Calculated properties

scheelite-type YVO<sub>4</sub>, uniaxial strain ∥ [001]: -4.5% | r2SCAN meta-GGA | energy relative to the unstrained structure: 14.16 meV/atom | uniaxial stress (+ tensile, − compressive): -8.472 GPa
TaNbAs2 (Imm2), +2.4% biaxial strain in the (001) plane | PET-OMat-S (machine-learned potential) | energy relative to the unstrained structure: 19.06 meV/atom | mean biaxial stress (tension positive): 7.056 GPa
Hf<sub>4</sub>CoNi<sub>3</sub>Ge<sub>4</sub> (I-42m), (001) in-plane biaxial strain of +2% | PET-OMat-S (machine-learned potential) | energy relative to the unstrained structure: 6.492 meV/atom | mean biaxial stress (tension positive): 3.134 GPa
D019 WCo<sub>3</sub>, (10-10) in-plane biaxial strain of +1.6% | GGA-PBEsol (remark: doubtful) | energy relative to the unstrained structure: 10.04 meV/atom
Nb<sub>2</sub>PtCo<sub>3</sub> (R-3m), uniaxial strain ∥ [1-100]: +2% | MACE-MPA-0 (machine-learned potential) | energy relative to the unstrained structure: 3.639 meV/atom | uniaxial stress (+ tensile, − compressive): 4.233 GPa
ordered Cd<sub>0.5</sub>Zn<sub>0.5</sub>O (P3m1), uniaxial strain ∥ [1-100]: +0.5% | PBEsol+D3 | energy relative to the unstrained structure: 0.073 meV/atom | uniaxial stress (+ tensile, − compressive): 0.368 GPa
Ba<sub>2</sub>LaTaO<sub>6</sub> (P2<sub>1</sub>/c), (010) in-plane biaxial strain of +1.2% | r2SCAN meta-GGA | energy relative to the unstrained structure: 3.004 meV/atom | mean biaxial stress (tension positive): 2.633 GPa
KNbO3 (P4mm), +3.6% shear strain between [110] and [001] | vdW-DF2 | energy relative to the unstrained structure: 2.438 meV/atom | shear stress: 2.362 GPa